Computed values

amorphous 1:1:2 indium-gallium-zinc oxide, O atom (neighbours Zn at 1.89 Å (which has 4 O), In at 2.12 Å (6 O), In at 2.13 Å (6 O)), non-defective cell, melt-quench realization 8, spectrum broadened by 1 eV, photon energies calibrated using the experimental ZnO peak
functional: LAK with a full core hole on r2SCAN geometries
remark: such values missed their lab check; a learned potential made the glass
O K-edge absorption onset at a cross section of 0.25 Mb: 530.99 eV
center of gravity of the O K-edge absorption from 528 to 548 eV: 538.54 eV
O K-edge XAS peak position (1st of 4 peaks): 532.4 eV
energy of the 2nd of 4 peaks in the O K-edge XANES: 534.7 eV
energy of the 3rd of 4 absorption maxima at the oxygen K edge: 537.1 eV
O K-edge XANES peak energy (peak 4 of 4): 544.2 eV

a-InGaZnO₄ cooled at a rate of 3 × 10¹² K/s, O atom (neighbours Ga at 1.85 Å (which has 5 O), Zn at 1.92 Å (4 O), In at 2.22 Å (6 O)), non-defective cell, melt-quench realization 5, spectrum broadened by 1 eV, photon energies calibrated using the experimental ZnO peak
functional: r2SCAN with a full core hole
remark: such values missed their lab check; a learned potential made the glass
O K-edge absorption onset at a cross section of 0.25 Mb: 531.98 eV
center of gravity of the O K-edge absorption from 528 to 548 eV: 538.30 eV
O K-edge XAS peak position (1st of 3 peaks): 534.1 eV
energy of the 2nd of 3 peaks in the O K-edge XANES: 536.7 eV
energy of the 3rd of 3 absorption maxima at the oxygen K edge: 544.5 eV

amorphous Ga-Zn oxide (Ga:Zn = 2:1), O atom (neighbours Ga at 1.82 Å (which has 4 O), Ga at 1.91 Å (4 O), Ga at 1.92 Å (4 O); 1.72 Å from the defect) at an O vacancy (charge +2; the missing O was bonded to 2 Ga and 1 Zn; nearest metals Ga at 1.8 Å, Zn at 2.3 Å, Ga at 2.4 Å, Ga at 3.1 Å and Ga at 3.1 Å), 1 eV broadening, energy scale calibrated to ZnO's measured peak
functional: r2SCAN with half a core hole
remark: such values missed their lab check; a learned potential made the glass
O K-edge absorption onset at a cross section of 0.25 Mb: 533.06 eV
center of gravity of the O K-edge absorption from 528 to 548 eV: 539.15 eV
position of the only O K-edge absorption peak: 534.7 eV

amorphous In-Ga-Zn oxide (In:Ga:Zn = 3:1:2), O atom (neighbours Ga at 1.92 Å (which has 5 O), Zn at 2.07 Å (4 O), In at 2.12 Å (4 O), Zn at 2.25 Å (5 O); 3.31 Å from the defect) at an O vacancy (charge 0; the missing O was bonded to 3 In; nearest metals In at 1.9 Å, In at 1.9 Å, In at 2.3 Å, Zn at 3.5 Å and Zn at 3.5 Å), 1 eV broadening, energy scale calibrated to ZnO's measured peak
functional: r2SCAN with a full core hole
remark: such values missed their lab check; a learned potential made the glass
O K-edge absorption onset at a cross section of 0.25 Mb: 531.34 eV
center of gravity of the O K-edge absorption from 528 to 548 eV: 538.23 eV
O K-edge XAS peak position (1st of 4 peaks): 531.8 eV
energy of the 2nd of 4 peaks in the O K-edge XANES: 535.1 eV
energy of the 3rd of 4 absorption maxima at the oxygen K edge: 539.9 eV
O K-edge XANES peak energy (peak 4 of 4): 546.4 eV

amorphous Ga-Zn oxide (Ga:Zn = 1:1), O atom (neighbours Ga at 1.85 Å (which has 4 O), Zn at 1.92 Å (4 O), Zn at 2.02 Å (4 O)), defect-free, quenched sample 5, 1 eV broadening, energy scale calibrated to ZnO's measured peak
functional: r2SCAN with half a core hole
remark: such values missed their lab check; a learned potential made the glass
O K-edge absorption onset at a cross section of 0.25 Mb: 532.27 eV
center of gravity of the O K-edge absorption from 528 to 548 eV: 539.06 eV
O K-edge XAS peak position (1st of 3 peaks): 534.4 eV
energy of the 2nd of 3 peaks in the O K-edge XANES: 538.2 eV
energy of the 3rd of 3 absorption maxima at the oxygen K edge: 545.0 eV

amorphous 2:3:1 indium-gallium-zinc oxide, O atom (neighbours Zn at 2.06 Å (which has 5 O), In at 2.14 Å (5 O), In at 2.17 Å (6 O), In at 2.30 Å (6 O)), non-defective cell, melt-quench realization 8, spectrum broadened by 1 eV, photon energies calibrated using the experimental ZnO peak
functional: LAK with a full core hole on r2SCAN geometries
remark: such values missed their lab check; a learned potential made the glass
O K-edge absorption onset at a cross section of 0.25 Mb: 531.75 eV
center of gravity of the O K-edge absorption from 528 to 548 eV: 538.05 eV
O K-edge XAS peak position (1st of 3 peaks): 533.5 eV
energy of the 2nd of 3 peaks in the O K-edge XANES: 538.8 eV
energy of the 3rd of 3 absorption maxima at the oxygen K edge: 542.5 eV

amorphous In-Zn oxide (In:Zn = 2:1), O atom (neighbours Zn at 1.93 Å (which has 4 O), Zn at 1.96 Å (5 O), In at 2.01 Å (5 O), Zn at 2.07 Å (5 O)), defect-free, quenched sample 2, 1 eV broadening, energy scale calibrated to ZnO's measured peak
functional: r2SCAN with a full core hole
remark: such values missed their lab check; a learned potential made the glass
O K-edge absorption onset at a cross section of 0.25 Mb: 531.65 eV
center of gravity of the O K-edge absorption from 528 to 548 eV: 538.97 eV
O K-edge XAS peak position (1st of 3 peaks): 535.1 eV
energy of the 2nd of 3 peaks in the O K-edge XANES: 537.6 eV
energy of the 3rd of 3 absorption maxima at the oxygen K edge: 546.0 eV

amorphous 1:4:1 indium-gallium-zinc oxide, O atom (neighbours Ga at 1.85 Å (which has 4 O), Ga at 1.91 Å (5 O), Ga at 2.05 Å (5 O); 2.34 Å from the defect) at an O vacancy (charge +2; the missing O was bonded to 1 In and 2 Ga; nearest metals Ga at 2.1 Å, Ga at 2.3 Å, Ga at 2.5 Å, In at 2.9 Å and Ga at 2.9 Å), smeared by 1 eV, energy axis anchored to the peak position measured for ZnO
functional: r2SCAN with a full core hole
remark: such values missed their lab check; a learned potential made the glass
O K-edge absorption onset at a cross section of 0.25 Mb: 532.30 eV
center of gravity of the O K-edge absorption from 528 to 548 eV: 538.79 eV
O K-edge XAS peak position (1st of 3 peaks): 534.2 eV
energy of the 2nd of 3 peaks in the O K-edge XANES: 538.0 eV
energy of the 3rd of 3 absorption maxima at the oxygen K edge: 540.4 eV

In-Zn-O in the amorphous phase (In:Zn at. ratio 1:5), O atom (neighbours Zn at 1.96 Å (which has 4 O), Zn at 1.97 Å (4 O), Zn at 2.09 Å (5 O), In at 2.10 Å (5 O)), non-defective cell, melt-quench realization 4, spectrum broadened by 1 eV, photon energies calibrated using the experimental ZnO peak
functional: r2SCAN with a full core hole
remark: such values missed their lab check; a learned potential made the glass
O K-edge absorption onset at a cross section of 0.25 Mb: 531.72 eV
center of gravity of the O K-edge absorption from 528 to 548 eV: 538.88 eV
O K-edge XAS peak position (1st of 4 peaks): 534.4 eV
energy of the 2nd of 4 peaks in the O K-edge XANES: 538.0 eV
energy of the 3rd of 4 absorption maxima at the oxygen K edge: 542.0 eV
O K-edge XANES peak energy (peak 4 of 4): 546.1 eV

amorphous In-Ga-Zn oxide (In:Ga:Zn = 2:1:3), O atom (neighbours Zn at 1.85 Å (which has 3 O), Zn at 1.93 Å (4 O), In at 2.07 Å (5 O); 3.37 Å from the defect) at an O vacancy (charge +2; the missing O was bonded to 1 Ga and 3 Zn; nearest metals Zn at 2.3 Å, Zn at 2.4 Å, Zn at 2.6 Å, Ga at 3.0 Å and Zn at 3.4 Å), 1 eV broadening, energy scale calibrated to ZnO's measured peak
functional: LAK with a full core hole on r2SCAN geometries
remark: such values missed their lab check; a learned potential made the glass
O K-edge absorption onset at a cross section of 0.25 Mb: 531.55 eV
center of gravity of the O K-edge absorption from 528 to 548 eV: 538.25 eV
O K-edge XAS peak position (1st of 4 peaks): 532.7 eV
energy of the 2nd of 4 peaks in the O K-edge XANES: 534.7 eV
energy of the 3rd of 4 absorption maxima at the oxygen K edge: 537.5 eV
O K-edge XANES peak energy (peak 4 of 4): 541.4 eV

In-Zn-O in the amorphous phase (In:Zn at. ratio 1:2), O atom (neighbours Zn at 2.00 Å (which has 4 O), In at 2.12 Å (5 O), In at 2.17 Å (5 O), In at 2.42 Å (6 O); 2.68 Å from the defect) at an O vacancy (charge +2; the missing O was bonded to 2 In and 2 Zn; nearest metals Zn at 2.2 Å, Zn at 2.7 Å, In at 2.8 Å, In at 3.0 Å and Zn at 3.1 Å), smeared by 1 eV, energy axis anchored to the peak position measured for ZnO
functional: r2SCAN with a full core hole
remark: such values missed their lab check; a learned potential made the glass
O K-edge absorption onset at a cross section of 0.25 Mb: 531.11 eV
center of gravity of the O K-edge absorption from 528 to 548 eV: 538.44 eV
O K-edge XAS peak position (1st of 3 peaks): 532.5 eV
energy of the 2nd of 3 peaks in the O K-edge XANES: 535.5 eV
energy of the 3rd of 3 absorption maxima at the oxygen K edge: 539.7 eV

In-Ga-O in the amorphous phase (In:Ga at. ratio 2:1), O atom (of a hydroxyl; neighbours In at 2.12 Å (which has 6 O), In at 2.17 Å (6 O), In at 2.34 Å (6 O); H at 0.998 Å; 1.0 Å from the defect) at interstitial H (charge +1; as a hydroxyl; nearest metals In at 2.4 Å, In at 2.4 Å, In at 2.7 Å, Ga at 2.7 Å and Ga at 2.9 Å), smeared by 1 eV, energy axis anchored to the peak position measured for ZnO
functional: r2SCAN with half a core hole
remark: such values missed their lab check; a learned potential made the glass
O K-edge absorption onset at a cross section of 0.25 Mb: 533.19 eV
center of gravity of the O K-edge absorption from 528 to 548 eV: 540.07 eV
O K-edge XAS peak position (1st of 3 peaks): 534.8 eV
energy of the 2nd of 3 peaks in the O K-edge XANES: 539.9 eV
energy of the 3rd of 3 absorption maxima at the oxygen K edge: 546.9 eV

In-Ga-O in the amorphous phase (In:Ga at. ratio 1:5), O atom (neighbours Ga at 1.84 Å (which has 4 O), Ga at 1.98 Å (3 O), In at 2.22 Å (6 O); 3.14 Å from the defect) at an O vacancy (charge 0; the missing O was bonded to 1 In and 2 Ga; nearest metals In at 1.8 Å, Ga at 1.8 Å, Ga at 3.0 Å, Ga at 3.1 Å and Ga at 3.5 Å), smeared by 1 eV, energy axis anchored to the peak position measured for ZnO
functional: r2SCAN with a full core hole
remark: such values missed their lab check; a learned potential made the glass
O K-edge absorption onset at a cross section of 0.25 Mb: 531.64 eV
center of gravity of the O K-edge absorption from 528 to 548 eV: 538.61 eV
O K-edge XAS peak position (1st of 3 peaks): 534.8 eV
energy of the 2nd of 3 peaks in the O K-edge XANES: 537.9 eV
energy of the 3rd of 3 absorption maxima at the oxygen K edge: 544.6 eV

In-Ga-O in the amorphous phase (In:Ga at. ratio 1:2), O atom (of a hydroxyl; neighbours Ga at 1.93 Å (which has 5 O), In at 2.41 Å (7 O); H at 0.971 Å; 0.97 Å from the defect) at interstitial H (charge +1; as a hydroxyl; nearest metals Ga at 2.3 Å, In at 2.7 Å, Ga at 3.1 Å, In at 3.3 Å and Ga at 3.3 Å), smeared by 1 eV, energy axis anchored to the peak position measured for ZnO
functional: LAK with a full core hole on r2SCAN geometries
remark: such values missed their lab check; a learned potential made the glass
O K-edge absorption onset at a cross section of 0.25 Mb: 533.61 eV
center of gravity of the O K-edge absorption from 528 to 548 eV: 538.92 eV
O K-edge XAS peak position (1st of 3 peaks): 535.4 eV
energy of the 2nd of 3 peaks in the O K-edge XANES: 539.0 eV
energy of the 3rd of 3 absorption maxima at the oxygen K edge: 546.3 eV

amorphous Ga-Zn oxide (Ga:Zn = 1:5), O atom (of a hydroxyl; neighbours Ga at 1.93 Å (which has 4 O), Zn at 2.13 Å (4 O), Zn at 2.19 Å (4 O); H at 0.993 Å; 0.99 Å from the defect) at interstitial H (charge +1; as a hydroxyl; nearest metals Zn at 2.4 Å, Ga at 2.5 Å, Zn at 2.6 Å, Ga at 2.6 Å and Zn at 2.8 Å), 1 eV broadening, energy scale calibrated to ZnO's measured peak
functional: r2SCAN with half a core hole
remark: such values missed their lab check; a learned potential made the glass
O K-edge absorption onset at a cross section of 0.25 Mb: 534.23 eV
center of gravity of the O K-edge absorption from 528 to 548 eV: 540.05 eV
position of the only O K-edge absorption peak: 539.7 eV

amorphous In-Ga-Zn oxide (In:Ga:Zn = 3:2:1), O atom (of a hydroxyl; neighbours Ga at 1.88 Å (which has 4 O), Zn at 2.07 Å (5 O); H at 0.969 Å; 0.97 Å from the defect) at interstitial H (charge +1; as a hydroxyl; nearest metals Ga at 2.4 Å, Zn at 2.5 Å, Ga at 2.8 Å, Zn at 2.9 Å and Ga at 3.1 Å), 1 eV broadening, energy scale calibrated to ZnO's measured peak
functional: r2SCAN with a full core hole
remark: such values missed their lab check; a learned potential made the glass
O K-edge absorption onset at a cross section of 0.25 Mb: 533.84 eV
center of gravity of the O K-edge absorption from 528 to 548 eV: 539.23 eV
O K-edge XAS peak position (1st of 2 peaks): 536.1 eV
energy of the 2nd of 2 peaks in the O K-edge XANES: 539.6 eV

amorphous In-Zn oxide (In:Zn = 1:1), O atom (neighbours Zn at 1.96 Å (which has 4 O), Zn at 1.98 Å (4 O), In at 2.09 Å (5 O), In at 2.28 Å (6 O)), defect-free, quenched sample 7, 1 eV broadening, energy scale calibrated to ZnO's measured peak
functional: r2SCAN with a full core hole
remark: such values missed their lab check; a learned potential made the glass
O K-edge absorption onset at a cross section of 0.25 Mb: 531.90 eV
center of gravity of the O K-edge absorption from 528 to 548 eV: 538.44 eV
O K-edge XAS peak position (1st of 2 peaks): 533.7 eV
energy of the 2nd of 2 peaks in the O K-edge XANES: 537.2 eV

a-Ga₂O₃, O atom (neighbours Ga at 1.84 Å (which has 4 O), Ga at 1.87 Å (5 O), Ga at 2.06 Å (5 O)), non-defective cell, melt-quench realization 7, spectrum broadened by 1 eV, photon energies calibrated using the experimental ZnO peak
functional: LAK with a full core hole on r2SCAN geometries
remark: such values missed their lab check; a learned potential made the glass
O K-edge absorption onset at a cross section of 0.25 Mb: 532.52 eV
center of gravity of the O K-edge absorption from 528 to 548 eV: 538.80 eV
O K-edge XAS peak position (1st of 3 peaks): 535.7 eV
energy of the 2nd of 3 peaks in the O K-edge XANES: 537.7 eV
energy of the 3rd of 3 absorption maxima at the oxygen K edge: 539.1 eV

amorphous 2:1:2 indium-gallium-zinc oxide, O atom (neighbours Ga at 1.93 Å (which has 3 O), In at 2.06 Å (5 O), In at 2.08 Å (4 O); 2.99 Å from the defect) at an O vacancy (charge 0; the missing O was bonded to 1 In, 1 Ga and 1 Zn; nearest metals Ga at 1.7 Å, Zn at 1.8 Å, Zn at 2.6 Å, In at 2.9 Å and Ga at 3.7 Å), smeared by 1 eV, energy axis anchored to the peak position measured for ZnO
functional: LAK with a full core hole on r2SCAN geometries
remark: such values missed their lab check; a learned potential made the glass
O K-edge absorption onset at a cross section of 0.25 Mb: 531.06 eV
center of gravity of the O K-edge absorption from 528 to 548 eV: 538.23 eV
O K-edge XAS peak position (1st of 2 peaks): 534.5 eV
energy of the 2nd of 2 peaks in the O K-edge XANES: 539.0 eV

Ga-Zn-O in the amorphous phase (Ga:Zn at. ratio 5:1), O atom (neighbours Ga at 1.82 Å (which has 4 O), Zn at 1.99 Å (5 O), Zn at 2.04 Å (6 O), Ga at 2.29 Å (5 O)), non-defective cell, melt-quench realization 3, spectrum broadened by 1 eV, photon energies calibrated using the experimental ZnO peak
functional: LAK with a full core hole on r2SCAN geometries
remark: such values missed their lab check; a learned potential made the glass
O K-edge absorption onset at a cross section of 0.25 Mb: 531.92 eV
center of gravity of the O K-edge absorption from 528 to 548 eV: 538.78 eV
O K-edge XAS peak position (1st of 2 peaks): 534.7 eV
energy of the 2nd of 2 peaks in the O K-edge XANES: 541.1 eV

amorphous 4:1:1 indium-gallium-zinc oxide, O atom (neighbours Ga at 1.95 Å (which has 5 O), In at 2.14 Å (5 O), In at 2.16 Å (6 O), In at 2.20 Å (6 O)), non-defective cell, melt-quench realization 5, spectrum broadened by 1 eV, photon energies calibrated using the experimental ZnO peak
functional: LAK with a full core hole on r2SCAN geometries
remark: such values missed their lab check; a learned potential made the glass
O K-edge absorption onset at a cross section of 0.25 Mb: 532.22 eV
center of gravity of the O K-edge absorption from 528 to 548 eV: 538.67 eV
O K-edge XAS peak position (1st of 2 peaks): 534.0 eV
energy of the 2nd of 2 peaks in the O K-edge XANES: 539.5 eV